Computed values

CsZr<sub>2</sub>XeS<sub>4</sub> (P2/m) by r2SCAN → formation energy -1.57 eV per atom
Mn2Cu3ZnAl2 (P-4m2) by r2SCAN → net magnetic moment 0.96 μB per atom